Q: What does rev-vdW-DF2 give for a two-dimensional crystal of graphite (carbon) (No. 194) (N = 3 layers)?
A: The mean nearest-neighbour (NN) spacing is 1.423 Å, the height difference Δz between the highest and lowest atoms is 6.668 Å and the average interlayer spacing is 3.333 Å.